Relaxed structures from a DFT study of B on Si's site near the interface of pseudomorphic Si0.75Ge0.25 on Si(001)

They can include metastable forms and reference structures, such as a clean host or a free molecule. Learned potentials proposed many of the starting structures, and made any amorphous part.

A periodic cell (BGe30Si209, net moment 1 μB), relaxed in r2SCAN:
240
Lattice="12.174 0 0 0 12.174 0 0 0 32.9198" pbc="T T T"
Si 7.915 0.604 0.696
Si 11.563 1.859 0.701
Si 3.038 3.037 0.719
Si 6.681 4.292 0.698
Ge 10.343 5.48 0.723
Si 1.829 6.69 0.716
Si 5.47 7.931 0.714
Ge 9.121 9.14 0.722
Ge 0.628 10.314 0.699
Si 4.269 11.57 0.724
Ge 0.011 0.032 2.1
Si 3.657 1.222 2.093
Ge 7.309 2.45 2.095
Si 10.967 3.639 2.118
Si 2.406 4.857 2.072
Si 6.106 6.115 2.067
Si 9.751 7.317 2.131
Si 1.229 8.487 2.119
Si 4.858 9.745 2.099
Si 8.473 10.985 2.1
Si 1.861 0.618 3.484
Si 5.47 1.804 3.475
Si 9.162 3.034 3.493
Si 0.603 4.282 3.474
Ge 4.25 5.503 3.451
Si 7.913 6.716 3.452
Si 11.582 7.903 3.492
Si 3.04 9.143 3.479
Si 6.673 10.358 3.477
Ge 10.307 11.575 3.512
Si 7.299 8.523 4.812
Si 2.465 10.982 4.843
Si 6.087 0.011 4.858
Si 9.718 1.249 4.915
Ge 1.205 2.445 4.889
Ge 4.868 3.635 4.892
Ge 8.532 4.886 4.872
Si 0.004 6.086 4.875
Si 3.612 7.327 4.856
Si 10.974 9.72 4.85
Si 7.887 0.641 6.248
Si 1.826 6.691 6.244
Ge 5.482 7.888 6.223
Ge 9.142 9.083 6.229
Ge 0.622 10.379 6.247
Si 4.262 11.621 6.221
Si 11.53 1.837 6.295
Si 3.031 3.058 6.301
Si 6.708 4.259 6.28
Si 10.384 5.472 6.273
Si 3.656 1.235 7.641
Si 7.301 2.448 7.644
Si 2.43 4.888 7.647
Si 6.078 6.06 7.649
Si 1.21 8.509 7.606
Ge 4.88 9.791 7.621
Ge 8.532 10.975 7.646
Si 0.003 0.045 7.671
Si 10.95 3.664 7.672
Si 9.73 7.253 7.653
Si 1.84 0.652 9.024
Si 5.477 1.862 9.002
Si 9.113 3.046 9.033
Si 0.616 4.273 9.027
Si 4.264 5.449 9.017
Si 7.906 6.651 9.001
Ge 11.574 7.908 9.039
Ge 3.01 9.145 9.023
Si 6.706 10.339 9.036
Si 10.378 11.579 9.043
Ge 6.114 0.03 10.394
Si 9.732 1.222 10.39
Si 1.273 2.485 10.408
Si 4.868 3.65 10.416
Si 8.458 4.858 10.406
Si 0.052 6.073 10.437
Ge 3.654 7.276 10.441
Ge 7.29 8.482 10.426
Si 10.949 9.764 10.431
Si 2.377 10.996 10.393
Si 7.951 0.633 11.801
Ge 11.6 1.803 11.76
Si 3.059 3.11 11.826
Si 6.651 4.298 11.82
Ge 10.323 5.508 11.751
Si 9.133 9.153 11.793
Si 0.61 10.336 11.782
Ge 4.224 11.579 11.779
Si 1.85 6.632 11.861
Si 5.487 7.817 11.86
Si 7.321 2.468 13.136
Si 1.236 8.514 13.134
Si 3.625 1.256 13.157
Ge 10.996 3.677 13.195
Si 9.657 7.324 13.157
Ge 4.863 9.703 13.188
Si 8.52 10.972 13.163
Si 0.015 12.137 13.173
Si 2.657 4.937 13.32
Si 5.883 5.999 13.326
Si 1.848 0.554 14.52
Ge 5.466 1.9 14.545
Si 9.112 3.084 14.535
Si 0.727 4.268 14.509
B 4.27 5.471 14.527
Si 7.834 6.682 14.514
Ge 11.541 7.921 14.509
Si 10.355 11.55 14.519
Si 3.036 9.025 14.566
Si 6.716 10.366 14.551
Si 3.725 7.081 15.744
Si 4.801 3.89 15.761
Si 6.069 0.011 15.908
Ge 9.717 1.224 15.905
Ge 1.24 2.413 15.914
Si 8.5 4.899 15.905
Ge 0.026 6.054 15.928
Si 7.3 8.52 15.899
Si 10.944 9.76 15.918
Si 2.445 10.9 15.889
Si 3.118 3.086 17.232
Si 6.645 4.279 17.212
Si 1.922 6.68 17.239
Si 5.446 7.872 17.201
Si 7.875 0.594 17.288
Si 11.564 1.821 17.299
Si 10.327 5.458 17.279
Si 9.125 9.122 17.264
Si 0.615 10.342 17.261
Si 4.253 11.548 17.256
Si 3.668 1.234 18.594
Si 7.269 2.456 18.598
Si 10.944 3.647 18.645
Si 2.441 4.86 18.63
Si 6.088 6.093 18.611
Si 9.741 7.3 18.629
Si 1.247 8.502 18.596
Si 4.859 9.704 18.591
Si 8.511 10.944 18.633
Si 0.001 12.163 18.635
Si 1.841 0.62 19.969
Si 5.477 1.819 19.985
Si 9.104 3.037 19.978
Si 0.612 4.258 19.988
Si 4.27 5.474 19.985
Si 7.911 6.691 19.984
Si 11.588 7.899 19.966
Si 3.049 9.126 19.98
Si 6.68 10.32 19.974
Si 10.345 11.553 19.988
Si 9.726 1.211 21.341
Si 1.215 2.431 21.346
Si 4.868 3.647 21.349
Si 8.514 4.865 21.348
Si 0.002 6.083 21.349
Si 3.652 7.3 21.346
Si 10.964 9.724 21.338
Si 2.441 10.962 21.334
Si 6.083 12.159 21.336
Si 7.3 8.512 21.351
Si 7.908 0.593 22.706
Si 11.559 1.822 22.702
Si 3.042 3.041 22.71
Si 6.694 4.253 22.713
Si 10.347 5.473 22.707
Si 1.828 6.693 22.711
Si 5.477 7.906 22.714
Si 9.136 9.12 22.705
Si 0.614 10.348 22.7
Si 4.261 11.562 22.707
Si 3.65 1.214 24.071
Si 7.302 2.423 24.07
Si 10.954 3.648 24.071
Si 2.432 4.867 24.075
Si 6.084 6.08 24.076
Si 9.737 7.297 24.072
Si 1.217 8.523 24.069
Si 4.868 9.736 24.072
Si 8.524 10.947 24.071
Si 12.169 12.171 24.067
Si 1.822 0.608 25.433
Si 5.476 1.821 25.435
Si 9.129 3.036 25.434
Si 0.606 4.259 25.436
Si 4.259 5.474 25.438
Si 7.913 6.69 25.437
Si 11.565 7.912 25.434
Si 3.043 9.131 25.435
Si 6.696 10.342 25.435
Si 10.348 11.562 25.437
Si 9.738 1.215 26.803
Si 1.216 2.435 26.8
Si 4.868 3.648 26.799
Si 8.518 4.862 26.8
Si 12.171 6.087 26.8
Si 3.649 7.304 26.797
Si 7.304 8.518 26.799
Si 10.955 9.737 26.8
Si 2.432 10.958 26.798
Si 6.084 12.17 26.799
Si 7.909 0.608 28.164
Si 11.566 1.829 28.167
Si 3.044 3.044 28.164
Si 6.692 4.256 28.165
Si 10.344 5.474 28.163
Si 1.826 6.698 28.163
Si 5.477 7.91 28.159
Si 9.129 9.132 28.165
Si 0.609 10.349 28.162
Si 4.258 11.566 28.164
Si 0.004 0.002 29.526
Si 3.651 1.221 29.531
Si 7.298 2.432 29.531
Si 10.955 3.654 29.535
Si 2.435 4.873 29.526
Si 6.078 6.084 29.525
Si 9.732 7.301 29.523
Si 1.219 8.525 29.527
Si 4.87 9.736 29.52
Si 8.519 10.96 29.53
Si 1.827 0.611 30.896
Si 5.474 1.829 30.903
Si 9.124 3.042 30.894
Si 0.615 4.267 30.893
Si 4.255 5.482 30.899
Si 7.902 6.699 30.885
Si 11.562 7.91 30.88
Si 3.052 9.128 30.89
Si 6.69 10.352 30.89
Si 10.351 11.575 30.887
Si 8.495 4.87 32.243
Si 7.274 8.519 32.247
Si 10.952 9.739 32.226
Si 2.472 10.964 32.246
Si 6.085 0.001 32.264
Si 9.742 1.222 32.264
Si 1.219 2.441 32.26
Si 4.856 3.657 32.269
Si 0.017 6.1 32.251
Si 3.649 7.308 32.271

A periodic cell (BGe30Si209, charge -1), relaxed in r2SCAN:
240
Lattice="12.174 0 0 0 12.174 0 0 0 32.9198" pbc="T T T"
Si 7.914 0.601 0.697
Si 11.563 1.855 0.701
Si 3.037 3.034 0.719
Si 6.68 4.288 0.698
Ge 10.343 5.477 0.724
Si 1.828 6.686 0.717
Si 5.47 7.927 0.714
Ge 9.121 9.137 0.722
Ge 0.628 10.311 0.7
Si 4.268 11.567 0.724
Ge 0.012 0.027 2.101
Si 3.657 1.217 2.093
Ge 7.309 2.445 2.095
Si 10.967 3.633 2.118
Si 2.406 4.852 2.073
Si 6.106 6.11 2.066
Si 9.751 7.312 2.132
Si 1.23 8.482 2.119
Si 4.858 9.74 2.1
Si 8.473 10.98 2.1
Si 1.861 0.612 3.485
Si 5.469 1.798 3.476
Si 9.161 3.029 3.494
Si 0.602 4.276 3.474
Ge 4.249 5.497 3.452
Si 7.912 6.711 3.452
Si 11.581 7.898 3.493
Si 3.04 9.137 3.48
Si 6.673 10.352 3.478
Ge 10.306 11.569 3.514
Si 7.299 8.516 4.812
Si 2.465 10.975 4.843
Si 6.087 0.004 4.857
Si 9.718 1.243 4.915
Ge 1.205 2.438 4.889
Ge 4.868 3.627 4.892
Ge 8.532 4.88 4.872
Si 0.004 6.079 4.874
Si 3.613 7.32 4.857
Si 10.975 9.713 4.851
Si 7.885 0.635 6.248
Si 1.824 6.684 6.243
Ge 5.481 7.883 6.225
Ge 9.14 9.077 6.23
Ge 0.621 10.373 6.249
Si 4.261 11.615 6.221
Si 11.529 1.832 6.297
Si 3.029 3.052 6.302
Si 6.706 4.253 6.281
Si 10.382 5.466 6.274
Si 3.656 1.227 7.64
Si 7.301 2.439 7.642
Si 2.43 4.88 7.646
Si 6.079 6.052 7.648
Si 1.211 8.5 7.605
Ge 4.881 9.784 7.621
Ge 8.533 10.967 7.644
Si 0.004 0.038 7.671
Si 10.95 3.657 7.672
Si 9.73 7.246 7.652
Si 1.839 0.649 9.025
Si 5.475 1.857 9.002
Si 9.11 3.042 9.032
Si 0.614 4.269 9.027
Si 4.261 5.445 9.017
Si 7.904 6.647 9.001
Ge 11.571 7.905 9.038
Ge 3.007 9.141 9.022
Si 6.704 10.337 9.036
Si 10.376 11.576 9.043
Ge 6.115 0.024 10.392
Si 9.733 1.216 10.386
Si 1.274 2.48 10.406
Si 4.868 3.643 10.412
Si 8.458 4.852 10.403
Si 0.051 6.068 10.434
Ge 3.655 7.27 10.438
Ge 7.292 8.477 10.422
Si 10.95 9.759 10.428
Si 2.379 10.989 10.389
Ge 10.319 5.508 11.749
Si 7.949 0.635 11.8
Ge 11.596 1.804 11.759
Si 3.057 3.112 11.826
Si 6.647 4.299 11.819
Si 9.13 9.154 11.792
Si 0.608 10.337 11.781
Ge 4.221 11.58 11.778
Si 1.847 6.632 11.86
Si 5.484 7.82 11.859
Si 7.322 2.467 13.132
Si 1.237 8.513 13.13
Si 3.626 1.254 13.151
Ge 10.997 3.675 13.191
Si 9.658 7.323 13.153
Ge 4.865 9.703 13.184
Si 8.522 10.972 13.159
Si 0.017 12.135 13.168
Si 2.657 4.936 13.315
Si 5.883 5.999 13.321
Si 1.845 0.56 14.517
Ge 5.461 1.908 14.542
Si 9.108 3.091 14.533
Si 0.722 4.275 14.507
B 4.264 5.479 14.527
Si 7.83 6.689 14.511
Ge 11.538 7.928 14.506
Si 6.713 10.373 14.55
Si 10.353 11.557 14.516
Si 3.033 9.032 14.564
Si 3.725 7.088 15.74
Si 4.801 3.894 15.757
Si 6.07 0.017 15.904
Ge 9.718 1.23 15.9
Ge 1.24 2.417 15.909
Si 8.5 4.904 15.901
Ge 0.028 6.059 15.924
Si 7.301 8.525 15.895
Si 10.945 9.765 15.913
Si 2.445 10.905 15.885
Si 3.114 3.096 17.23
Si 6.641 4.29 17.21
Si 1.918 6.691 17.236
Si 5.443 7.881 17.197
Si 7.872 0.604 17.286
Si 11.561 1.831 17.296
Si 10.324 5.469 17.276
Si 9.123 9.132 17.262
Si 0.612 10.352 17.259
Si 4.252 11.557 17.253
Si 3.668 1.242 18.591
Si 7.269 2.465 18.595
Si 10.944 3.657 18.643
Si 2.441 4.869 18.627
Si 6.089 6.102 18.609
Si 9.741 7.308 18.626
Si 1.249 8.512 18.594
Si 4.859 9.712 18.588
Si 8.511 10.953 18.63
Si 0.001 12.173 18.632
Si 1.839 0.63 19.967
Si 5.475 1.83 19.982
Si 9.102 3.048 19.976
Si 0.61 4.269 19.986
Si 4.268 5.485 19.983
Si 7.909 6.703 19.983
Si 11.586 7.911 19.964
Si 3.047 9.137 19.979
Si 6.679 10.331 19.971
Si 10.343 11.564 19.986
Si 9.726 1.222 21.339
Si 1.216 2.441 21.344
Si 4.868 3.658 21.347
Si 8.515 4.875 21.346
Si 0.002 6.093 21.347
Si 3.653 7.31 21.345
Si 7.301 8.523 21.35
Si 10.965 9.735 21.337
Si 2.442 10.972 21.334
Si 6.083 12.168 21.334
Si 7.907 0.603 22.704
Si 11.558 1.832 22.701
Si 3.041 3.051 22.709
Si 6.693 4.263 22.712
Si 10.346 5.483 22.705
Si 1.827 6.704 22.71
Si 5.476 7.916 22.713
Si 9.135 9.131 22.704
Si 0.613 10.358 22.699
Si 4.261 11.572 22.706
Si 12.169 0.006 24.066
Si 3.65 1.224 24.07
Si 7.302 2.432 24.069
Si 10.954 3.656 24.07
Si 2.432 4.876 24.073
Si 6.084 6.089 24.075
Si 9.738 7.306 24.071
Si 1.217 8.532 24.069
Si 4.869 9.745 24.072
Si 8.524 10.957 24.071
Si 1.822 0.616 25.432
Si 5.476 1.828 25.435
Si 9.128 3.043 25.433
Si 0.606 4.266 25.435
Si 4.258 5.481 25.437
Si 7.913 6.697 25.436
Si 11.564 7.919 25.433
Si 3.042 9.138 25.434
Si 6.696 10.35 25.434
Si 10.348 11.57 25.436
Si 6.085 0.002 26.799
Si 9.739 1.221 26.802
Si 1.216 2.441 26.8
Si 4.868 3.654 26.799
Si 8.518 4.868 26.799
Si 12.171 6.093 26.8
Si 3.65 7.31 26.796
Si 7.305 8.524 26.799
Si 10.956 9.744 26.8
Si 2.433 10.964 26.797
Si 7.909 0.612 28.163
Si 11.566 1.833 28.166
Si 3.044 3.048 28.163
Si 6.691 4.26 28.165
Si 10.344 5.478 28.162
Si 1.826 6.702 28.162
Si 5.477 7.913 28.158
Si 9.129 9.135 28.164
Si 0.609 10.352 28.161
Si 4.258 11.57 28.164
Si 0.004 0.004 29.526
Si 3.651 1.223 29.531
Si 7.298 2.434 29.531
Si 10.955 3.657 29.535
Si 2.435 4.876 29.525
Si 6.078 6.087 29.525
Si 9.732 7.304 29.523
Si 1.219 8.528 29.527
Si 4.871 9.739 29.52
Si 8.52 10.962 29.529
Si 1.827 0.611 30.895
Si 5.473 1.829 30.903
Si 9.124 3.042 30.894
Si 0.615 4.267 30.893
Si 4.255 5.482 30.899
Si 7.902 6.699 30.885
Si 11.562 7.91 30.879
Si 3.052 9.128 30.89
Si 6.69 10.352 30.889
Si 10.351 11.575 30.887
Si 8.495 4.869 32.243
Si 7.275 8.518 32.247
Si 10.952 9.738 32.226
Si 2.472 10.962 32.246
Si 6.085 -0.001 32.264
Si 9.742 1.22 32.264
Si 1.219 2.439 32.259
Si 4.856 3.656 32.268
Si 0.018 6.099 32.251
Si 3.649 7.306 32.271

A periodic cell (BGe30Si209, charge -1), relaxed in HSE06:
240
Lattice="12.174 0 0 0 12.174 0 0 0 32.9198" pbc="T T T"
Si 7.915 0.599 0.691
Si 11.564 1.855 0.697
Si 3.037 3.031 0.715
Si 6.679 4.288 0.693
Ge 10.343 5.475 0.721
Si 1.829 6.684 0.713
Si 5.469 7.927 0.71
Ge 9.12 9.136 0.719
Ge 0.63 10.308 0.696
Si 4.27 11.565 0.721
Ge 0.012 0.026 2.097
Si 3.658 1.216 2.089
Ge 7.31 2.444 2.091
Si 10.968 3.631 2.116
Si 2.405 4.849 2.067
Si 6.107 6.111 2.061
Si 9.753 7.311 2.13
Si 1.231 8.477 2.117
Si 4.858 9.739 2.096
Si 8.47 10.98 2.097
Ge 4.249 5.497 3.448
Si 7.912 6.711 3.448
Si 1.863 0.612 3.482
Si 5.468 1.796 3.473
Si 9.164 3.028 3.493
Si 0.602 4.276 3.472
Si 11.583 7.895 3.492
Si 3.04 9.136 3.477
Si 6.671 10.352 3.475
Ge 10.304 11.569 3.513
Si 7.299 8.514 4.807
Si 10.976 9.71 4.849
Si 2.468 10.975 4.84
Si 6.088 0.003 4.855
Si 9.717 1.243 4.917
Ge 1.205 2.437 4.89
Ge 4.868 3.625 4.892
Ge 8.534 4.88 4.871
Si 0.005 6.077 4.873
Si 3.611 7.32 4.855
Si 7.883 0.636 6.248
Si 1.824 6.682 6.242
Ge 5.481 7.882 6.223
Ge 9.141 9.073 6.229
Ge 0.623 10.375 6.248
Si 4.261 11.618 6.219
Si 11.527 1.831 6.3
Si 3.028 3.052 6.306
Si 6.707 4.252 6.283
Si 10.385 5.464 6.275
Si 3.657 1.228 7.641
Si 7.301 2.439 7.643
Si 2.43 4.88 7.648
Si 6.078 6.049 7.649
Si 1.21 8.498 7.603
Ge 4.881 9.786 7.62
Ge 8.535 10.967 7.644
Si 0.005 0.04 7.674
Si 10.95 3.656 7.675
Si 9.73 7.241 7.654
Si 1.84 0.651 9.026
Si 5.475 1.858 9.003
Si 9.109 3.04 9.034
Si 0.615 4.269 9.029
Si 4.261 5.443 9.019
Si 7.903 6.643 9.001
Ge 11.571 7.904 9.041
Ge 3.006 9.141 9.024
Si 6.706 10.337 9.039
Si 10.377 11.576 9.046
Ge 6.117 0.026 10.395
Si 9.734 1.216 10.389
Si 1.276 2.482 10.408
Si 4.868 3.642 10.416
Si 8.455 4.849 10.405
Si 0.054 6.066 10.438
Ge 3.655 7.268 10.442
Ge 7.293 8.474 10.426
Si 10.951 9.76 10.433
Si 2.375 10.991 10.391
Si 7.952 0.635 11.805
Ge 11.598 1.802 11.762
Si 3.057 3.113 11.83
Si 6.645 4.297 11.823
Ge 10.317 5.509 11.751
Si 9.131 9.155 11.796
Si 0.608 10.336 11.786
Ge 4.219 11.579 11.781
Si 1.847 6.629 11.866
Si 5.486 7.815 11.866
Si 7.323 2.467 13.135
Si 1.239 8.511 13.133
Si 3.624 1.254 13.156
Ge 10.998 3.675 13.195
Si 9.655 7.324 13.158
Ge 4.865 9.7 13.191
Si 8.523 10.972 13.164
Si 0.018 12.132 13.174
Si 2.662 4.935 13.321
Si 5.882 5.995 13.328
Si 1.845 0.556 14.523
Ge 5.462 1.907 14.548
Si 9.107 3.093 14.539
Si 0.726 4.273 14.512
B 4.265 5.477 14.532
Si 7.829 6.687 14.516
Ge 11.538 7.927 14.511
Si 10.353 11.555 14.521
Si 3.032 9.027 14.572
Si 6.715 10.371 14.556
Si 3.728 7.083 15.745
Si 4.802 3.895 15.762
Si 6.07 0.014 15.911
Ge 9.716 1.228 15.906
Ge 1.242 2.414 15.916
Si 8.5 4.904 15.907
Ge 0.031 6.056 15.931
Si 7.302 8.524 15.901
Si 10.945 9.764 15.92
Si 2.445 10.901 15.89
Si 3.117 3.095 17.236
Si 6.641 4.289 17.215
Si 1.922 6.689 17.244
Si 5.443 7.879 17.201
Si 7.87 0.601 17.294
Si 11.561 1.829 17.304
Si 10.323 5.465 17.283
Si 9.123 9.13 17.267
Si 0.613 10.351 17.265
Si 4.251 11.554 17.259
Si 3.67 1.24 18.596
Si 7.269 2.463 18.6
Si 10.944 3.654 18.649
Si 2.443 4.867 18.634
Si 6.089 6.101 18.613
Si 9.742 7.306 18.631
Si 1.25 8.51 18.599
Si 4.86 9.709 18.592
Si 8.511 10.949 18.636
Si 0.002 12.17 18.638
Si 1.84 0.628 19.971
Si 5.476 1.827 19.987
Si 9.102 3.045 19.98
Si 0.61 4.266 19.991
Si 4.269 5.483 19.987
Si 7.909 6.7 19.987
Si 11.588 7.908 19.968
Si 3.048 9.135 19.984
Si 6.679 10.327 19.976
Si 10.344 11.56 19.991
Si 9.726 1.218 21.343
Si 1.216 2.438 21.348
Si 8.515 4.872 21.349
Si 3.654 7.307 21.349
Si 10.965 9.731 21.34
Si 2.442 10.97 21.337
Si 6.084 12.165 21.338
Si 4.869 3.655 21.35
Si 0.003 6.091 21.35
Si 7.301 8.519 21.353
Si 7.908 0.599 22.707
Si 11.558 1.828 22.703
Si 3.042 3.048 22.711
Si 6.694 4.259 22.715
Si 10.347 5.479 22.707
Si 1.828 6.701 22.712
Si 5.477 7.913 22.715
Si 9.136 9.127 22.706
Si 0.614 10.355 22.701
Si 4.262 11.569 22.709
Si 12.17 0.003 24.068
Si 3.651 1.22 24.072
Si 7.303 2.429 24.071
Si 10.955 3.653 24.071
Si 2.433 4.873 24.075
Si 6.085 6.086 24.077
Si 9.739 7.303 24.073
Si 1.218 8.529 24.07
Si 4.869 9.742 24.073
Si 8.525 10.953 24.072
Si 1.823 0.613 25.432
Si 5.477 1.825 25.435
Si 9.129 3.04 25.433
Si 0.607 4.263 25.436
Si 4.259 5.478 25.437
Si 7.914 6.694 25.437
Si 11.565 7.916 25.433
Si 3.043 9.135 25.435
Si 6.697 10.346 25.435
Si 10.348 11.567 25.436
Si 9.74 1.218 26.802
Si 1.217 2.438 26.799
Si 4.869 3.651 26.798
Si 8.519 4.864 26.798
Si 12.172 6.09 26.799
Si 3.65 7.307 26.795
Si 7.306 8.52 26.798
Si 10.956 9.74 26.799
Si 2.433 10.962 26.796
Si 6.085 12.173 26.798
Si 7.909 0.609 28.162
Si 11.567 1.83 28.165
Si 3.045 3.045 28.162
Si 6.692 4.257 28.163
Si 10.344 5.475 28.16
Si 1.826 6.699 28.16
Si 5.478 7.91 28.156
Si 9.13 9.133 28.163
Si 0.61 10.35 28.16
Si 4.258 11.567 28.162
Si 0.005 0.002 29.523
Si 3.652 1.221 29.529
Si 7.298 2.431 29.529
Si 10.956 3.654 29.533
Si 2.436 4.874 29.523
Si 6.078 6.084 29.522
Si 9.733 7.301 29.52
Si 1.221 8.525 29.524
Si 4.872 9.736 29.517
Si 8.52 10.96 29.527
Si 1.828 0.609 30.892
Si 5.474 1.827 30.9
Si 9.124 3.04 30.89
Si 0.616 4.265 30.889
Si 4.255 5.48 30.896
Si 7.902 6.697 30.881
Si 11.563 7.908 30.874
Si 3.054 9.125 30.887
Si 6.69 10.35 30.886
Si 10.351 11.574 30.883
Si 8.494 4.867 32.238
Si 0.019 6.098 32.246
Si 7.274 8.516 32.242
Si 10.953 9.735 32.22
Si 2.475 10.96 32.241
Si 9.743 1.219 32.26
Si 1.22 2.438 32.255
Si 4.856 3.654 32.265
Si 3.649 7.305 32.268
Si 6.086 12.171 32.26
